* cubic SrTaO3: rev-vdW-DF2 Voigt–Reuss–Hill shear modulus 88.48 GPa, E_Hill 230.0 GPa, elastic stiffness c11 391.0 GPa, elastic stiffness c12 91.93 GPa, elastic stiffness c44 61.38 GPa, isotropic Poisson ratio (VRH) 0.300
* Pb6 S5 Se1 (P-3m1, #164): PBEsol Voigt–Reuss–Hill shear modulus 32.43 GPa, E_Hill 82.13 GPa, elastic stiffness c11 99.83 GPa, elastic stiffness c12 30.18 GPa, elastic stiffness c13 45.61 GPa
* Fe1 Mn2 Ni3 (Pmmm, #47): PET-OMat-S (machine-learned potential) Voigt–Reuss–Hill shear modulus 62.22 GPa, E_Hill 162.3 GPa
* Bi1 Li1 O3 (R-3c, #167): PBEsol Voigt–Reuss–Hill shear modulus 64.96 GPa, E_Hill 164.2 GPa, elastic stiffness c11 206.3 GPa, elastic stiffness c12 74.80 GPa, elastic stiffness c13 79.05 GPa
* MgSiAs2 (P3m1): MACE-MPA-0 (machine-learned potential) Voigt–Reuss–Hill shear modulus 12.13 GPa, E_Hill 33.35 GPa, elastic stiffness c11 51.86 GPa, elastic stiffness c12 37.91 GPa, elastic stiffness c13 30.70 GPa, elastic stiffness c33 109.6 GPa
* NaTlIn2C2 (P-6m2): PET-MAD-S 1.6 (machine-learned potential) Voigt–Reuss–Hill shear modulus 22.11 GPa, E_Hill 57.20 GPa, elastic stiffness c11 132.6 GPa, elastic stiffness c12 65.03 GPa, elastic stiffness c13 13.42 GPa, elastic stiffness c33 46.42 GPa
* Co3 Cu1 (P4/mmm, #123): EAM (force field) Voigt–Reuss–Hill shear modulus 61.15 GPa, E_Hill 162.5 GPa, elastic stiffness c11 269.8 GPa, elastic stiffness c12 70.70 GPa, elastic stiffness c13 136.3 GPa, elastic stiffness c33 198.1 GPa
* Al1 H1 Si1 Sr1 (P3m1, #156), same cell size and shape as SrAlGeH: r2SCAN Voigt–Reuss–Hill shear modulus 43.21 GPa, E_Hill 101.9 GPa, elastic stiffness c11 144.0 GPa, elastic stiffness c12 36.10 GPa, elastic stiffness c13 20.15 GPa